Computed values

Crystal; System; Functional; Remark; Result
Ru(C2H5)Cp(CO)2_ads → Ru(CH3CH)Cp(CO)2_ads + H_ads on Ru(0001) precovered with 7.5 nm⁻² NH; 1.59 nm² cell; harmonic transition-state theory on optB88-vdW//rev-vdW-DF2; "the same calculation in rev-vdW-DF2 missed its lab check on clean surfaces' barriers; the layer has a lower arrangement that the search missed; only an estimate, as no saddle converged; may be too fast, as any rise to the separated fragments isn't counted"; "log10 of the forward rate constant in s⁻¹ at 200 °C 5.7; log10 of the forward rate constant in s⁻¹ at 300 °C 6.9; log10 of the forward rate constant in s⁻¹ at 400 °C 7.8; log10 of the reactive uptake coefficient at 300 °C, excluding site blocking by the layer 0.0"
the reaction Rh(EtCp)(cod)* → Rh(cod)* + (EtCp)* on Rh(211) precovered with 11.2 H per nm²; 1.78 nm² cell, cod: 1,5-cyclooctadiene; harmonic transition-state theory on rev-vdW-DF2; "this method missed its lab check on clean surfaces' barriers; an adsorbate's ring lies on the surface, and has nearly left its metal; may be too fast, as any rise to the separated fragments isn't counted"; "log10 of the forward rate constant in s⁻¹ at 200 °C 10.4; log10 of the forward rate constant in s⁻¹ at 300 °C 10.9; log10 of the forward rate constant in s⁻¹ at 400 °C 11.2"
Hf(NH)Br* fragmentation step giving HfBr* + NH* on a HfN(100) slab with an Hf/N mixed termination; -; harmonic transition-state theory on RPBE//rev-vdW-DF2; -; "log10 of the forward rate constant in s⁻¹ at 200 °C -15.5; log10 of the forward rate constant in s⁻¹ at 300 °C -10.5; log10 of the forward rate constant in s⁻¹ at 400 °C -6.9; log₁₀(k_−1/s⁻¹), reverse step, per site with θ = 1 for each reacting adsorbate, T = 300 °C 8.0"
reaction Co(CO)₂* → Co(CO)* + CO* on Al/Co-terminated CoAl(110) precovered with 6.6 CO per nm²; 0.91 nm² cell; harmonic transition-state theory on RPBE//rev-vdW-DF2; "the program warned about an electronic state; the layer rearranges into a higher form than its reference, and a lower one may exist"; "log10 of the forward rate constant in s⁻¹ at 200 °C 6.2; log10 of the forward rate constant in s⁻¹ at 300 °C 7.5; log10 of the forward rate constant in s⁻¹ at 400 °C 8.4"